DFT results

PBEsol predicts that O atoms randomly occupying interstitial sites in hexagonal VSi<sub>2</sub> (space group P6<sub>2</sub>22, no. 180) (12.2 defects per 100 lattice sites, initialized ferromagnetically) (remark: the interstitials may not be on their most stable site) has an approximate V share of the projected DOS at the Fermi level of 89 %, an approximate Si share of the projected DOS at the Fermi level of 8 % and an approximate O share of the projected DOS at the Fermi level of 3 %.